Compound	Space group	Case	Functional	Remark	Result
cubic La₅Ru₃Al₂	No. 199	r2SCAN structure	PBEsol + Boltzmann transport with a constant relaxation time	the same calculation in r2SCAN missed its lab check on Hall coefficients for a constant mean free path	ordinary low-field Hall coefficient R_H at 295 K (negative for electrons) 2.24 ×10⁻¹⁰ m³/C
Pt2Mo-type VNi2	Immm	r2SCAN structure, axes a < b < c	HSE06 + Boltzmann transport with a constant mean free path	the same calculation in r2SCAN missed its lab check; a component's sign depends on the scattering that is assumed; so anisotropic that a polycrystal's value can lie far from the mean	ordinary R_H at 295 K (H ∥ a, low-field limit, negative if electron-like) 0.400 ×10⁻¹⁰ m³/C; ordinary low-field Hall coefficient R_H for B ∥ b at 295 K (negative for electrons) -0.297 ×10⁻¹⁰ m³/C; R_H (ordinary, B → 0, B ∥ c, T = 295 K, negative if electron-like) 0.577 ×10⁻¹⁰ m³/C; 295 K ordinary Hall coeff. (low field, avg. over directions, − for electrons, + for holes) 0.227 ×10⁻¹⁰ m³/C
NbPt3	Pmmn	r2SCAN structure, axes a < c < b	PBEsol + Boltzmann transport with a constant mean free path	the same calculation in r2SCAN missed its lab check; so anisotropic that a polycrystal's value can lie far from the mean	ordinary R_H at 295 K (H ∥ a, low-field limit, negative if electron-like) 1.93 ×10⁻¹⁰ m³/C; ordinary low-field Hall coefficient R_H for B ∥ b at 295 K (negative for electrons) 5.07 ×10⁻¹⁰ m³/C; R_H (ordinary, B → 0, B ∥ c, T = 295 K, negative if electron-like) 2.06 ×10⁻¹⁰ m³/C; 295 K ordinary Hall coeff. (low field, avg. over directions, − for electrons, + for holes) 3.02 ×10⁻¹⁰ m³/C
RhBe	Pm-3m	-	PBEsol + Boltzmann transport with electron-phonon scattering	the same calculation in r2SCAN missed its lab check on Hall coefficients for a constant mean free path	ordinary low-field Hall coefficient R_H at 295 K (negative for electrons) 1.26 ×10⁻¹⁰ m³/C; phonon-limited Hall mobility μ_H at 295 K 21 cm²/Vs
NaBi	P4/mmm	r2SCAN structure	HSE06 + Boltzmann transport with a constant relaxation time	the same calculation in r2SCAN missed its lab check on Hall coefficients for a constant mean free path; without dispersion, so weakly bound layers or chains may lie too far apart; the lattice has imaginary phonons at 295 K in one or more functionals; a component's sign depends on the scattering that is assumed; so anisotropic that a polycrystal's value can lie far from the mean	ordinary R_H at 295 K (H ∥ a, low-field limit, negative if electron-like) 1.24 ×10⁻¹⁰ m³/C; R_H (ordinary, B → 0, B ∥ c, T = 295 K, negative if electron-like) -0.166 ×10⁻¹⁰ m³/C; 295 K ordinary Hall coeff. (low field, avg. over directions, − for electrons, + for holes) 0.769 ×10⁻¹⁰ m³/C
Zr2PdH2	I4/mmm	r2SCAN structure	LAK + Boltzmann transport with a constant relaxation time	the same calculation in r2SCAN missed its lab check on Hall coefficients for a constant mean free path	ordinary R_H at 295 K (H ∥ a, low-field limit, negative if electron-like) -0.801 ×10⁻¹⁰ m³/C; R_H (ordinary, B → 0, B ∥ c, T = 295 K, negative if electron-like) 0.369 ×10⁻¹⁰ m³/C; 295 K ordinary Hall coeff. (low field, avg. over directions, − for electrons, + for holes) -0.411 ×10⁻¹⁰ m³/C
C15 Au₂Bi	-	r2SCAN structure	r²SCAN+SOC + Boltzmann transport with a constant relaxation time	the same calculation in r2SCAN missed its lab check on Hall coefficients for a constant mean free path	ordinary low-field Hall coefficient R_H at 295 K (negative for electrons) 4.42 ×10⁻¹⁰ m³/C
hexagonal LaPdHg	No. 189	r2SCAN structure	HSE06 + Boltzmann transport with a constant mean free path	the same calculation in r2SCAN missed its lab check	ordinary R_H at 295 K (H ∥ a, low-field limit, negative if electron-like) 0.896 ×10⁻¹⁰ m³/C; R_H (ordinary, B → 0, B ∥ c, T = 295 K, negative if electron-like) -2.44 ×10⁻¹⁰ m³/C; 295 K ordinary Hall coeff. (low field, avg. over directions, − for electrons, + for holes) -0.214 ×10⁻¹⁰ m³/C
hexagonal Lu₅Ir₃	No. 193	r2SCAN structure	PBEsol + Boltzmann transport with a constant relaxation time	the same calculation in r2SCAN missed its lab check on Hall coefficients for a constant mean free path; the mean Hall coefficient's sign depends on the scattering that is assumed; may not be converged	ordinary R_H at 295 K (H ∥ a, low-field limit, negative if electron-like) 1.10 ×10⁻¹⁰ m³/C; R_H (ordinary, B → 0, B ∥ c, T = 295 K, negative if electron-like) 0.696 ×10⁻¹⁰ m³/C; 295 K ordinary Hall coeff. (low field, avg. over directions, − for electrons, + for holes) 0.963 ×10⁻¹⁰ m³/C
Laves phase RbBi₂	-	r2SCAN structure	PBEsol + Boltzmann transport with a constant relaxation time	the same calculation in r2SCAN missed its lab check on Hall coefficients for a constant mean free path; without dispersion, so weakly bound layers or chains may lie too far apart	ordinary low-field Hall coefficient R_H at 295 K (negative for electrons) -0.420 ×10⁻¹⁰ m³/C
WCoB	Pnma	r2SCAN structure, axes b < a < c	HSE06 + Boltzmann transport with a constant mean free path	the same calculation in r2SCAN missed its lab check	ordinary R_H at 295 K (H ∥ a, low-field limit, negative if electron-like) 4.48 ×10⁻¹⁰ m³/C; ordinary low-field Hall coefficient R_H for B ∥ b at 295 K (negative for electrons) 9.33 ×10⁻¹⁰ m³/C; R_H (ordinary, B → 0, B ∥ c, T = 295 K, negative if electron-like) -13.3 ×10⁻¹⁰ m³/C; 295 K ordinary Hall coeff. (low field, avg. over directions, − for electrons, + for holes) 0.155 ×10⁻¹⁰ m³/C
NbPtGe	Pnma	r2SCAN structure, axes b < a < c	PBEsol + Boltzmann transport with a constant mean free path	the same calculation in r2SCAN missed its lab check	ordinary R_H at 295 K (H ∥ a, low-field limit, negative if electron-like) -1.76 ×10⁻¹⁰ m³/C; ordinary low-field Hall coefficient R_H for B ∥ b at 295 K (negative for electrons) -7.06 ×10⁻¹⁰ m³/C; R_H (ordinary, B → 0, B ∥ c, T = 295 K, negative if electron-like) -2.95 ×10⁻¹⁰ m³/C; 295 K ordinary Hall coeff. (low field, avg. over directions, − for electrons, + for holes) -3.92 ×10⁻¹⁰ m³/C
Ni2Ga3	P-3m1	r2SCAN structure	LAK + Boltzmann transport with a constant relaxation time	the same calculation in r2SCAN missed its lab check on Hall coefficients for a constant mean free path	ordinary R_H at 295 K (H ∥ a, low-field limit, negative if electron-like) 2.81 ×10⁻¹⁰ m³/C; R_H (ordinary, B → 0, B ∥ c, T = 295 K, negative if electron-like) 3.97 ×10⁻¹⁰ m³/C; 295 K ordinary Hall coeff. (low field, avg. over directions, − for electrons, + for holes) 3.20 ×10⁻¹⁰ m³/C
monoclinic Nb₇P₄	No. 12	r2SCAN structure, axes b < c < a	HSE06 + Boltzmann transport with a constant relaxation time	the same calculation in r2SCAN missed its lab check on Hall coefficients for a constant mean free path	295 K ordinary Hall coeff. (low field, avg. over directions, − for electrons, + for holes) -4.33 ×10⁻¹⁰ m³/C
cubic Li₃Tl	No. 225	r2SCAN structure	PBEsol + Boltzmann transport with a constant mean free path	the same calculation in r2SCAN missed its lab check	ordinary low-field Hall coefficient R_H at 295 K (negative for electrons) 0.623 ×10⁻¹⁰ m³/C
Chevrel phase CdMo₆Se₈	-	r2SCAN structure	r²SCAN+SOC + Boltzmann transport with a constant relaxation time	the same calculation in r2SCAN missed its lab check on Hall coefficients for a constant mean free path	ordinary R_H at 295 K (H ∥ a, low-field limit, negative if electron-like) 17.7 ×10⁻¹⁰ m³/C; R_H (ordinary, B → 0, B ∥ c, T = 295 K, negative if electron-like) 20.0 ×10⁻¹⁰ m³/C; 295 K ordinary Hall coeff. (low field, avg. over directions, − for electrons, + for holes) 18.5 ×10⁻¹⁰ m³/C
Sc2Ni2Sn	P4/mbm	r2SCAN structure	LAK + Boltzmann transport with a constant mean free path	the same calculation in r2SCAN missed its lab check; the mean Hall coefficient's sign depends on the scattering that is assumed; so anisotropic that a polycrystal's value can lie far from the mean	ordinary R_H at 295 K (H ∥ a, low-field limit, negative if electron-like) -0.284 ×10⁻¹⁰ m³/C; R_H (ordinary, B → 0, B ∥ c, T = 295 K, negative if electron-like) -7.29 ×10⁻¹⁰ m³/C; 295 K ordinary Hall coeff. (low field, avg. over directions, − for electrons, + for holes) -2.62 ×10⁻¹⁰ m³/C
YB12	Fm-3m	r2SCAN structure	r²SCAN+SOC + Boltzmann transport with a constant relaxation time	the same calculation in r2SCAN missed its lab check on Hall coefficients for a constant mean free path	ordinary low-field Hall coefficient R_H at 295 K (negative for electrons) -4.53 ×10⁻¹⁰ m³/C
Ni3Sb	Pmmn	r2SCAN structure, axes a < c < b	r²SCAN + Boltzmann transport with a constant relaxation time	this method missed its lab check on Hall coefficients for a constant mean free path	ordinary R_H at 295 K (H ∥ a, low-field limit, negative if electron-like) 1.35 ×10⁻¹⁰ m³/C; ordinary low-field Hall coefficient R_H for B ∥ b at 295 K (negative for electrons) -0.266 ×10⁻¹⁰ m³/C; R_H (ordinary, B → 0, B ∥ c, T = 295 K, negative if electron-like) 0.098 ×10⁻¹⁰ m³/C; 295 K ordinary Hall coeff. (low field, avg. over directions, − for electrons, + for holes) 0.394 ×10⁻¹⁰ m³/C
tetragonal SrCu₂Si₂	No. 139	r2SCAN structure	r²SCAN+SOC + Boltzmann transport with a constant mean free path	the same calculation in r2SCAN missed its lab check	ordinary R_H at 295 K (H ∥ a, low-field limit, negative if electron-like) 0.592 ×10⁻¹⁰ m³/C; R_H (ordinary, B → 0, B ∥ c, T = 295 K, negative if electron-like) -0.167 ×10⁻¹⁰ m³/C; 295 K ordinary Hall coeff. (low field, avg. over directions, − for electrons, + for holes) 0.339 ×10⁻¹⁰ m³/C
hexagonal LaPdPb	No. 189	r2SCAN structure	LAK + Boltzmann transport with a constant mean free path	the same calculation in r2SCAN missed its lab check; so anisotropic that a polycrystal's value can lie far from the mean	ordinary R_H at 295 K (H ∥ a, low-field limit, negative if electron-like) 5.23 ×10⁻¹⁰ m³/C; R_H (ordinary, B → 0, B ∥ c, T = 295 K, negative if electron-like) -23.5 ×10⁻¹⁰ m³/C; 295 K ordinary Hall coeff. (low field, avg. over directions, − for electrons, + for holes) -4.33 ×10⁻¹⁰ m³/C
tetragonal Hf₃Ir₅B₂	No. 127	r2SCAN structure	LAK + Boltzmann transport with a constant relaxation time	the same calculation in r2SCAN missed its lab check on Hall coefficients for a constant mean free path; a component's sign depends on the scattering that is assumed; so anisotropic that a polycrystal's value can lie far from the mean; numerically unsure, as it hardly conducts in one direction	ordinary R_H at 295 K (H ∥ a, low-field limit, negative if electron-like) 2.68 ×10⁻¹⁰ m³/C; R_H (ordinary, B → 0, B ∥ c, T = 295 K, negative if electron-like) -79.9 ×10⁻¹⁰ m³/C; 295 K ordinary Hall coeff. (low field, avg. over directions, − for electrons, + for holes) -24.9 ×10⁻¹⁰ m³/C
tetragonal BaPdSn₃	No. 107	r2SCAN structure	PBEsol + Boltzmann transport with a constant mean free path	the same calculation in r2SCAN missed its lab check; a component's sign depends on the scattering that is assumed	ordinary R_H at 295 K (H ∥ a, low-field limit, negative if electron-like) -0.838 ×10⁻¹⁰ m³/C; R_H (ordinary, B → 0, B ∥ c, T = 295 K, negative if electron-like) 5.59 ×10⁻¹⁰ m³/C; 295 K ordinary Hall coeff. (low field, avg. over directions, − for electrons, + for holes) 1.30 ×10⁻¹⁰ m³/C
La2InGe2	P4/mbm	r2SCAN structure	r²SCAN + Boltzmann transport with a constant relaxation time	this method missed its lab check on Hall coefficients for a constant mean free path; the mean Hall coefficient's sign depends on the scattering that is assumed; so anisotropic that a polycrystal's value can lie far from the mean	ordinary R_H at 295 K (H ∥ a, low-field limit, negative if electron-like) -2.90 ×10⁻¹⁰ m³/C; R_H (ordinary, B → 0, B ∥ c, T = 295 K, negative if electron-like) 5.12 ×10⁻¹⁰ m³/C; 295 K ordinary Hall coeff. (low field, avg. over directions, − for electrons, + for holes) -0.229 ×10⁻¹⁰ m³/C
orthorhombic Y₃Ru	No. 62	r2SCAN structure, axes c < a < b	r²SCAN+SOC + Boltzmann transport with a constant mean free path	the same calculation in r2SCAN missed its lab check	ordinary R_H at 295 K (H ∥ a, low-field limit, negative if electron-like) -5.73 ×10⁻¹⁰ m³/C; ordinary low-field Hall coefficient R_H for B ∥ b at 295 K (negative for electrons) -8.74 ×10⁻¹⁰ m³/C; R_H (ordinary, B → 0, B ∥ c, T = 295 K, negative if electron-like) 4.95 ×10⁻¹⁰ m³/C; 295 K ordinary Hall coeff. (low field, avg. over directions, − for electrons, + for holes) -3.17 ×10⁻¹⁰ m³/C
NbS	P-6m2	-	r²SCAN + Boltzmann transport with electron-phonon scattering	this method missed its lab check on Hall coefficients for a constant mean free path	ordinary R_H at 295 K (H ∥ a, low-field limit, negative if electron-like) -0.102 ×10⁻¹⁰ m³/C; R_H (ordinary, B → 0, B ∥ c, T = 295 K, negative if electron-like) -1.48 ×10⁻¹⁰ m³/C; 295 K ordinary Hall coeff. (low field, avg. over directions, − for electrons, + for holes) -0.562 ×10⁻¹⁰ m³/C; phonon-limited Hall mobility at 295 K from direction-averaged transport coefficients 3.1 cm²/Vs
cubic SrPtGe	No. 198	r2SCAN structure	HSE06 + Boltzmann transport with a constant relaxation time	the same calculation in r2SCAN missed its lab check on Hall coefficients for a constant mean free path	ordinary low-field Hall coefficient R_H at 295 K (negative for electrons) 12.2 ×10⁻¹⁰ m³/C
hexagonal LaRh₆Ge₄	No. 187	r2SCAN structure	LAK + Boltzmann transport with a constant relaxation time	the same calculation in r2SCAN missed its lab check on Hall coefficients for a constant mean free path	ordinary R_H at 295 K (H ∥ a, low-field limit, negative if electron-like) 3.82 ×10⁻¹⁰ m³/C; R_H (ordinary, B → 0, B ∥ c, T = 295 K, negative if electron-like) -12.4 ×10⁻¹⁰ m³/C; 295 K ordinary Hall coeff. (low field, avg. over directions, − for electrons, + for holes) -1.58 ×10⁻¹⁰ m³/C
Li3In2	R-3m	r2SCAN structure	r²SCAN+SOC + Boltzmann transport with a constant mean free path	the same calculation in r2SCAN missed its lab check	ordinary R_H at 295 K (H ∥ a, low-field limit, negative if electron-like) 2.61 ×10⁻¹⁰ m³/C; R_H (ordinary, B → 0, B ∥ c, T = 295 K, negative if electron-like) 5.62 ×10⁻¹⁰ m³/C; 295 K ordinary Hall coeff. (low field, avg. over directions, − for electrons, + for holes) 3.61 ×10⁻¹⁰ m³/C
hexagonal MgCo₆Ge₆	No. 191	r2SCAN structure	HSE06 + Boltzmann transport with a constant relaxation time	the same calculation in r2SCAN missed its lab check on Hall coefficients for a constant mean free path; so anisotropic that a polycrystal's value can lie far from the mean	ordinary R_H at 295 K (H ∥ a, low-field limit, negative if electron-like) 3.18 ×10⁻¹⁰ m³/C; R_H (ordinary, B → 0, B ∥ c, T = 295 K, negative if electron-like) -9.12 ×10⁻¹⁰ m³/C; 295 K ordinary Hall coeff. (low field, avg. over directions, − for electrons, + for holes) -0.918 ×10⁻¹⁰ m³/C
tetragonal La₂BiN	No. 129	r2SCAN structure	r²SCAN+SOC + Boltzmann transport with a constant relaxation time	the same calculation in r2SCAN missed its lab check on Hall coefficients for a constant mean free path; without dispersion, so weakly bound layers or chains may lie too far apart; its Fermi surface is small, so slight doping could change this greatly; it has a gap, or nearly one, in some functional, so may be no metal	ordinary R_H at 295 K (H ∥ a, low-field limit, negative if electron-like) 146 ×10⁻¹⁰ m³/C; R_H (ordinary, B → 0, B ∥ c, T = 295 K, negative if electron-like) 54.0 ×10⁻¹⁰ m³/C; 295 K ordinary Hall coeff. (low field, avg. over directions, − for electrons, + for holes) 115 ×10⁻¹⁰ m³/C
Zr2Ni2Sn	P42/mnm	r2SCAN structure	r²SCAN + Boltzmann transport with a constant relaxation time	this method missed its lab check on Hall coefficients for a constant mean free path; the mean Hall coefficient's sign depends on the scattering that is assumed	ordinary R_H at 295 K (H ∥ a, low-field limit, negative if electron-like) -0.016 ×10⁻¹⁰ m³/C; R_H (ordinary, B → 0, B ∥ c, T = 295 K, negative if electron-like) -0.979 ×10⁻¹⁰ m³/C; 295 K ordinary Hall coeff. (low field, avg. over directions, − for electrons, + for holes) -0.337 ×10⁻¹⁰ m³/C